Simulation summary

1. Pd$_2$AgSn intermetallic (space group Fm-3m): r2SCAN meta-GGA formation energy from the elements -0.38 eV atom⁻¹
2. Sc$_2$CrS$_4$ (scandium chromium sulfide) (space group C2/m): PET-OMat-S (machine-learned potential) formation energy from the elements -1.47 eV atom⁻¹
3. LuRhF$_6$ (lutetium rhodium fluoride) (space group R-3): HSE06 hybrid DFT formation energy from the elements -3.02 eV atom⁻¹
4. Ta$_3$W$_5$ intermetallic (space group Pmm2): r2SCAN meta-GGA formation energy from the elements 0.05 eV atom⁻¹